First-principles data

diffusion Monte Carlo on cohesion (with LDA's fixed nodes, against r2SCAN) run on Ba2MgC6O6N6 in R-3 finished: DMC correction to the cohesive energy = -0.08 eV atom⁻¹
G₀W₀@HSE06 run on VIn2MgLi2O6 in C2/m, no. 12, start: HSE06 finished: QP energy gap E_g from HSE06-based G0W0 = 2.22 eV, spin-conserving E_g^dir (G0W0/HSE06) = 2.29 eV, spin splitting of the conduction band edge (HSE06+G0W0) = 0.00 eV, valence band edge spin splitting (HSE06+G0W0) = 0.00 eV
DFT-r2SCAN run on Au4Ag2Ra in C2/m, no. 12 finished: total magnetic moment per atom = 0.00 Bohr magnetons per atom
DFT-r2SCAN run on Nb2Ti7Mn2N9 in I4/mmm, no. 139 finished: modulus of elasticity in shear = 162 GPa, elastic modulus (E) = 400 GPa
DFT-r2SCAN run on Fe4ZrMg in F-43m, no. 216 finished: computed band-gap energy = 0.00 eV
DFT-r2SCAN run on PdRuFe2(331) slab in Fm-3m, no. 225 finished: surface energy σ = 2.32 J/m2
DFT-r2SCAN run on Rh2VIn in Fm-3m, (211) surface finished: surface energy σ = 1.75 J/m2
r2SCAN+U run on VTiZrO6 in P2_1/c, no. 14 finished: volume = 11.5 Å³ per atom
r2SCAN+U run on Co2Fe6VO20P3 in Pm, no. 6 finished: ρ = 4.19 g/cm³, formation energy with respect to competing phases = 14 meV atom⁻¹
DFT-r2SCAN run on B1 BaS finished: total magnetic moment per atom = 0.00 Bohr magnetons per atom
DFT-PBEsol run on CoFe2Tc in Cmcm, no. 63 finished: computed band-gap energy = 0.00 eV
r2SCAN+rVV10 run on tetragonal SiS2, nonmagnetic calculation finished: computed E_g^dir = 3.48 eV